[SCAN] AgAlSe2 (silver aluminium diselenide) (space group R-3m), (11-20) slab, 5.6 Å film: electron affinity = 4.34 eV
[DFT-HSE06] francium iridium fluoride Fr3IrF6 (space group Fm-3m), (110) slab, 13.6 Å film (remark: doubtful: the cells may differ in a second way, such as a distortion that only some of them made, so their differences needn't come from the stated change): electron affinity = 1.46 eV
[r2SCAN+rVV10] barium calcium silicide BaCaSi (space group Pnma), (100) slab, 16.9 Å film: electron affinity = 3.69 eV
[N12-SX] In4AlAs2Sb3 (space group Imm2), (100) surface, 8.9 Å film: electron affinity = 3.46 eV
[TM] Ga5N2As2Sb (space group R3m), (11-20) surface, 3.7 Å film: electron affinity = 3.60 eV
[vdW-DF2] CaPb2O2Cl2 (space group C2/m), sheet, 2 layers: electron affinity = 3.48 eV
[DFT-r2SCAN] indium bismuth telluride InBiTe2 (space group R3m), (11-20) slab, 8.8 Å film: electron affinity = 3.68 eV
[r2SCAN+D3(BJ)-ATM] scandium indium nitride ScInN2 (space group P3m1), (11-20) slab, 7.1 Å film: electron affinity = 3.22 eV
[DFT-PBEsol] K2HSBr (010) surface (space group P2_1/m), 7.2 Å film: electron affinity = 1.78 eV
[DFT-HSE06] Cd5S2Se3 (100) surface (space group C2), 14.2 Å film: electron affinity = 4.70 eV
[DFT-PBEsol] Rb2HgO2 (space group I4/mmm), (110) surface, 5.8 Å film: electron affinity = 1.53 eV
[HSE06@PBE] orthorhombic sodium borofluoride (100) surface, 6.8 Å film: electron affinity = 1.12 eV
[DFT (LDA)] RbMo3Se3 (space group P63/m), (0001) surface, 4.5 Å film: electron affinity = 4.47 eV
[rev-vdW-DF2] SnGeS2Se2 (space group P2_1/m), two-dimensional structure, 4 layers: electron affinity = 5.54 eV
[DFT-r2SCAN] potassium lithium antimonide KLi2Sb, film with its surfaces parallel to the (010) planes, about 14 Å thick (on the ordered crystal's own axes), with Ag for the outermost Li: electron affinity = 2.44 eV
[HISS] CoTeI, Vac_Co (q = 0) in a sheet, 36-atom cell (remark: doubtful: the cells may be in different spin or electronic states, so their differences needn't come from the stated change): electron affinity = 4.88 eV
[DFT-HSE06] calcium indium nitride Ca3InN3 (space group P6_3/m), (0001) slab, 5.0 Å film: electron affinity = 2.55 eV
[DFT-r2SCAN] LuScS2Br2, Lu_Sc (q = 0) in a sheet, 36-atom cell (remark: doubtful): electron affinity = 4.34 eV
[r2SCAN+rVV10] BeTlBr3 (space group C2/m), (001) surface, 5.4 Å film: electron affinity = 2.72 eV
[DFT-PBEsol] Th2N2S (space group P-3m1), (11-20) surface, 8.0 Å film: electron affinity = 2.16 eV
[HISS] cadmium tin selenide CdSn5Se6 (space group C2/m), (010) slab, 18.8 Å film: electron affinity = 4.27 eV
[DFT-r2SCAN] Nb3TeCl7, neutral Cl vacancy (site 2 of 3) in a sheet, 33-atom cell (remark: doubtful): electron affinity = 4.80 eV
[r2SCAN+D3(BJ)] Ta3O7F (010) surface (space group Cmmm), 5.3 Å film: electron affinity = 3.25 eV
[MVS] SnO2 (tin(IV) oxide) (space group Pnma), (001) slab, 16.9 Å film: electron affinity = 6.21 eV [experiment: SnO2 (P42/mnm): electron affinity = 4.3 eV]
[DFT-HSE06] Ba2CN2I2 (010) surface (space group C2/m), 11.9 Å film: electron affinity = 1.49 eV
[DFT-r2SCAN] Rb4SSe (101) surface (space group P4/mmm), 9.0 Å film: electron affinity = 0.88 eV
[DFT-PBEsol] Ge5Si (space group P21/m), (010) surface, 8.0 Å film, hydrogen-capped: electron affinity = 3.36 eV
[MVS] NaTaOCl4 (space group C2/m), two-dimensional structure, 1 layer: electron affinity = 4.85 eV
[DFT-r2SCAN] potassium rhodium telluride KRhTe2 (space group R3m), (11-20) slab, 6.1 Å film: electron affinity = 3.35 eV
[HSE06+D3] BSe (boron monoselenide) (space group P-3m1), two-dimensional structure, 2 layers: electron affinity = 2.50 eV
[DFT (LDA)] Y2SSe2 (010) surface (space group Immm), 11.2 Å film: electron affinity = 4.53 eV
[mBEEF] Ba2HgO2Br2 (010) surface (space group C2/m), 10.6 Å film: electron affinity = 1.87 eV